DFT results

At the RPBE//rev-vdW-DF2 level, the reaction CCHCHCHCHO* → CCHCHCHCO* + H* on Ni(111) (remark: not checked against measurements) shows a reaction energy E$_{rxn}$, non-interacting separate adsorbates of -0.30 eV. According to r²SCAN+rVV10, the reaction C6H6N* + H* → aniline at a full inhibitor layer of aniline (bound by aniline + OH* → C6H6N* + H2O; 2.3 per nm²) on hydroxylated monoclinic ZrO2(-111), with 4.5 bridging OH per nm² (1.33 nm² cell) has a partial charge of the reacting Zr atom at the transition state from Bader analysis of 2.65 e, a partial charge of the reacting O atom at the transition state from Bader analysis of -1.30 e, a partial charge of the reacting H atom at the transition state from Bader analysis of 0.58 e and a partial charge of the reacting N atom at the transition state from Bader analysis of -1.27 e. According to r²SCAN molecular dynamics, one impact of a neutral 8 eV He atom on clean (100)-oriented tungsten surface (incident along the normal, on a line that passes 1.19 Å from W at the top and 1.11 Å from W 1.5 Å below the top, slab at 0 K) (remark: not checked against measurements; one trajectory, not a mean) has a kinetic energy of the reflected helium atom of 7.52 eV, an E$_{f}$/E$_{i}$ of the scattered He of 94.0 %, an off-normal exit angle of the reflected He projectile of 39 degrees and a lab-frame scattering angle of reflected He w.r.t. its incident direction of 141 degrees. According to r²SCAN+rVV10 on rescaled rev-vdW-DF2 geometries, titanium incorporated at one Si lattice site 5.1 Å beneath the PtSi(011) surface (Si-terminated) (lattice parameters b < a < c) (remark: the same calculation in rev-vdW-DF2 missed its lab check on pure metals) has an energy to replace one silicon atom with titanium using the elemental solids as reservoirs of 0.22 eV. At the DFT (LDA) level, rutile-type TiO$_{2}$ with 1 substitutional Mg on the Ti sublattice and 1 vacancy on the O sublattice per 8-formula-unit cell (lowest-energy arrangement considered, (101) film with in-plane lattice parameters fixed to those of SnO$_{2}$, SG P1, axes as in ideal rutile) (remark: not checked against measurements; for one orientation of the dopants; undoped rutile TiO2 comes out much too soft; includes local shifts around the defects) shows an average polar displacement of Ti along a of 0.066 angstrom, a mean polar off-centring of titanium along the b axis of 0.012 angstrom and a polar displacement parallel to c averaged over titanium sites of 0.104 angstrom. At the r²SCAN+rVV10 level, a full inhibitor layer of aniline (bound by aniline + OH* → C6H6N* + H2O) on disordered RuO2 layer on Ru(0001), with 3.8 OH per nm² (a model of ruthenium's native oxide) (1.57 nm² cell, 3.8 molecules per nm²) (remark: one patch of a glass that a learned potential made; sensitive to the site) shows a mean N–Ru bond distance between adsorbate and surface of 2.09 angstrom, a mean net Bader charge of the largest adsorbed fragment per molecule of -0.21 e and a dipole moment change per cell with respect to the uninhibited surface (positive end outward = positive) of 1.30 e Å. At the PBEsol on r²SCAN+rVV10 geometries level, paired Y_Hf and V_O at the 180° DW on (100) in o-HfO$_{2}$ (Pca2_1) (with the tetragonal pattern reversed and the polar layers in register, charge +1, defect at (0, 0, 0) and (0.25, -0.25, -0.25) of the non-polar parent's cell, 3-fold O site, one defect per 51 Å² of wall, wall moving with oxygen crossing the cation plane) (remark: not checked against measurements) shows a pristine-wall migration barrier for the same area of wall of 0.103 eV. According to ωB97M-V/SMD//B3LYP-D4, the aqueous cleavage of the Si-O bond of Si(OH)2-O in the ring Si(OH)2O(SiH2O) (a cluster model of strained SiO2) by water (associative route in pure H₂O, 3 explicit waters in addition to the reactants) (remark: this method missed its lab check; in ωB97M-V/SMD it lies below a neighboring minimum, so is no barrier from that side) has a ΔG‡(TS2, H transfer) measured from the separated reactants at 25 °C of 12.5 kJ/mol. At the HSE06 on r²SCAN geometries level, a Ga atom (bonded to 4 O; 3.92 Å from the defect) at interstitial H (charge -1; as H on metal; nearest metals In at 1.9 Å, In at 2.1 Å, In at 2.8 Å, In at 2.8 Å and Zn at 2.9 Å) in amorphous InGaZnO4 of low density (4.75 g/cm³) (remark: such values missed their lab check; a learned potential made the glass; the structure isn't a minimum in HSE06; usually not the lowest form at this charge) shows a nuclear quadrupole coupling constant C_Q of ⁷¹Ga of 18.4 MHz. According to HISS, Ta at an interstitial site ($\mathrm{Ta_{i}}$) in monoclinic hafnia (spin-polarized, total moment 0 μB at charge state +5 and 1 μB at charge state +4) (remark: the same atoms are lower as another defect; an unsure charge correction; the host also self-traps holes; such values missed their lab check) has a photoluminescence linewidth at 0 K for recombination of a valence-band hole with the defect in charge state +4 of 0.52 eV. According to HSE06-D3(BJ)//r²SCAN+rVV10, the reaction InCl3(PMe3)2* + 3 H* (on O) → In vacancy holding 3 H + InCl3(PMe3)2(g) at a top In atom (originally bonded to 5 O) on clean bixbyite In$_{2}$O$_{3}$(111) (in-plane supercell area: 1.78 nm2) (remark: not checked against measurements; a state may be metastable) has an energy required for desorption of the etch product of 2.85 eV. At the r²SCAN+rVV10 on rescaled rev-vdW-DF2 geometries level, gallium incorporated at one Al lattice site 2.8 Å beneath the RuAl(100) surface (Al-terminated) (remark: the same calculation in rev-vdW-DF2 missed its lab check on pure metals) shows a substitution energy E$_{sub}$ with GaH$_{3}$ gas minus 3/2 H$_{2}$ as the Ga reservoir and solid Al as the Al reservoir of -0.83 eV and a segregation energy E$_{seg}$ with respect to the same type of site at a depth of 5.8 Å (negative if this site is favoured) of -0.01 eV. According to DFT-r2SCAN, an O atom (bonded to 2 In and 1 Zn; to 3 In and 1 Zn without the defect; 1.48 Å from the defect) at interstitial H (charge -1; as a hydroxyl; nearest metals In at 2.4 Å, Zn at 2.6 Å, In at 2.8 Å, In at 2.8 Å and In at 3.1 Å) in non-crystalline In–Ga–Zn oxide with [In]:[Ga]:[Zn] = 4:1:1 (remark: not checked against measurements; a learned potential made the glass; metals trap two of the electrons, and in HSE06 such forms are almost never as stable as charge +1; includes a lasting rearrangement of the glass; without the cell's charged background, about 0.2 eV higher per unit of positive charge; with the core hole its sign may differ) has an initial-state ΔBE(O 1s) vs. the O mean in the defect-free film of -0.32 eV and an initial-state oxygen 1s core-electron binding energy minus that of the same atom without the defect of -0.04 eV. According to r²SCAN-D4//ωB97X-D3(BJ), the gas-phase dissociative electron attachment e⁻ + CHF2I → CHF2 + I⁻ (remark: not checked against measurements) has a thermochemical threshold at 0 K of -0.86 eV. At the harmonic transition-state theory on optB88-vdW//rev-vdW-DF2 level, CCCCO* dissociation into CCC* and CO* on Ru(10$\bar{1}$1) (remark: the same calculation in rev-vdW-DF2 missed its lab check on barriers) shows a log10 of the rate constant of the forward reaction in s⁻¹ at 200 °C of 9.6, a log10 of the rate constant of the forward reaction in s⁻¹ at 300 °C of 10.2, a log10 of the rate constant of the forward reaction in s⁻¹ at 400 °C of 10.7 and a log10 of the reverse rate coefficient in s⁻¹ per surface site at 300 °C, for unit coverages of the reacting species of 3.0. At the HSE06+rVV10 on r²SCAN+rVV10 geometries level, one Hf atom adsorbed on free-standing monolayer h-BN with a six-atom (one-ring) hole whose 6 rim atoms are each capped by one H (remark: not checked against measurements; a trap on the path costs more to leave; assumes that the spin changes freely) shows a trans-sheet penetration energy barrier measured from the as-landed position of 0.44 eV. According to PBE0-D3(BJ)//ωB97X-D3(BJ), the Ag⁻ + OH channel in DEA to Ag(OH) in the gas phase (remark: not checked against measurements) has a thermochemical threshold at 0 K of 1.07 eV. At the r²SCAN+rVV10 level, Ru_2 cluster on hydroxylated α-Al$_{2}$O$_{3}$(0001) with 15.3 bridging OH groups per nm² (no chemical reaction with the support) (remark: this method missed its lab check) shows an energy of the heaped or upright form less the flat-lying form of -0.33 eV. According to DFT (LDA), Si-doped polar orthorhombic ZrO$_{2}$ (Pca2₁) with Si on 6.25% of cation sites (-2% biaxially strained (001) film, disorder represented by a single Zr$_{30}$Si$_{2}$O$_{64}$ SQS, concerted polarization flip via Pbcm as the oxygens pass between cations from one side of their plane to the other) (remark: not checked against measurements) has an activation barrier for ferroelectric switching of 123.6 meV per formula unit, an E$_{reversed}$ − E$_{initial}$ (dopants fixed in place) of 1.2 meV per formula unit and a spontaneous polarisation along c, taken as half the switched charge of 77.8 μC/cm2. According to rev-vdW-DF2//r²SCAN+rVV10, the reaction O-H* + SiH2(NEt2)2 → O-SiH2(NEt2)* + HNEt2 (first ligand exchange) on 2×1-reconstructed Ge(100) with OH and H sharing each dimer and no alternation of the OH side along the row (1.28 nm² simulation cell) (remark: r2SCAN+rVV10 missed its lab check on barriers; crowded by its periodic images) has a barrier height referenced to the adsorbed state of 0.40 eV, a saddle-point energy relative to the separated reactants of -0.42 eV, a reverse activation energy from the adsorbed products of 0.77 eV and an overall reaction barrier, maximum energy rise from any state to a subsequent state, including product desorption of 0.40 eV. According to DFT-r2SCAN, C at an interstitial site ($\mathrm{C_{i}}$) in monoclinic gallium(III) oxide (charge state +4) (remark: such values missed their lab check) has an O 1s BE(defective) − BE(pristine), initial state only, single atom, higher-valued of 2 kinds of site at 3.4 Å from the defect centre of 1.65 eV and an initial-state ΔBE(O 1s) vs. defect-free crystal (single atom at r = 3.8 Å from defect center) of 1.85 eV. According to rev-vdW-DF2, SiH2I adsorbed on Si/Ti-terminated Ti5Si3(0001) (remark: the program warned about an electronic state) has a minimum adsorbate–surface Si–Ti distance of 2.49 angstrom, a minimum adsorbate–surface I–Ti distance of 2.99 angstrom, a longest intra-adsorbate Si-H bond length of 1.56 angstrom and a Si–I bond distance in the adsorbate of 2.55 angstrom. At the PBEsol + harmonic transition-state theory on rescaled r²SCAN geometries and vibrations level, F interstitial migration in titanium trialuminide (TiAl$_{3}$) [I4/mmm] (direction of highest diffusivity, in the (001) plane, exposed to F$_{2}$ at 1 bar, treated as a dilute solid solution with no compound precipitation) (remark: not checked against measurements; beyond the dilute limit, so only a formal value) shows a log₁₀ of the permeability Φ (atoms m⁻¹ s⁻¹) at 100 °C of 32.5, a log₁₀ of the permeability Φ (atoms m⁻¹ s⁻¹) at 400 °C of 26.1 and a log₁₀ of the permeability Φ (atoms m⁻¹ s⁻¹) at 800 °C of 23.2. According to ωB97X-D3(BJ), gaseous WS2⁺ (doublet, cation of: tungsten disulfide) has a r(W-S) (center to ligand) of 2.057 angstrom and a θ(S–W–S) of 105 degrees.